At the rVV10 level, ordered In0.5Al0.5P(010) (Pmc21) (13.8 Å film) shows an E_surf of 0.8 J/m2.
According to MACE-MPA-0 (machine-learned potential), rhombohedral AlBiO3(11-20) (R3c) (5.4 Å film) has an E_surf of 0.5 J/m2.
According to revPBE, the (001) surface of rock-salt LuBi (Fm-3m) (6.2 Å film) (remark: doubtful: it includes the strain energy of another functional's geometry) has an E_surf of 0.4 J/m2.
According to PBE, FeB-type TiB(001) (6.7 Å film) (remark: doubtful: it includes the strain energy of another functional's geometry) has an E_surf of 3.1 J/m2.
At the r²SCAN level, the (10-10) facet of cadmium manganese telluride (CdMn3Te4) (P-3m1) (11.0 Å film) (remark: not the ground state; doubtful: it includes the strain energy of another functional's geometry) shows an E_surf of 0.4 J/m2.
According to SevenNet-l3i5 (machine-learned potential), the (010) facet of barium aluminum arsenide (Ba2AlAs) (Amm2) (12.7 Å film) has an E_surf of 0.4 J/m2.
At the PBE level, the (0001) facet of platinum silicide (Pt2Si3) (P63/mmc) (12.1 Å film) shows an E_surf of 1.1 J/m2.
According to RPBE+D3, the (111) facet of lanthanum boride (LaB6) (Pm-3m) (7.2 Å film) (remark: doubtful: it includes the strain energy of another functional's geometry) has an E_surf of 1.9 J/m2.
At the PET-OMAD-S (machine-learned potential) level, the (11-20) facet of lithium aluminum sulfide (LiAlS2) (R3m) (3.8 Å film) shows an E_surf of 0.1 J/m2.
According to PBEsol, the (001) facet of hafnium tantalum silicide (HfTa2Si6) (C222) (6.6 Å film) has an E_surf of 2.6 J/m2.
According to PET-MAD-S 1.6 (machine-learned potential), the (001) facet of palladium boride (Pd3B) (Pnma) (12.1 Å film) has an E_surf of 1.5 J/m2.
According to PET-OMat-S+D3(BJ) (machine-learned potential), CsBSe3(001) (P21/c) (12.2 Å film) has an E_surf of 0.4 J/m2.